Calculated properties

SiC<sub>4</sub> in Pn-3m | r2SCAN | shear modulus: 10 GPa | Young's modulus: 30 GPa
CaMn<sub>4</sub>O<sub>5</sub> in I-4 | r2SCAN+U | net magnetic moment: 0.00 μB per atom
VO(PO<sub>4</sub>) in P4/nmm | r2SCAN | density: 3.26 g/cm³ | energy above competing phases: 17 meV/atom | cohesive energy: 5.60 eV/atom
TiRu<sub>2</sub>Be in Fm-3m | r2SCAN | net magnetic moment: 0.00 μB per atom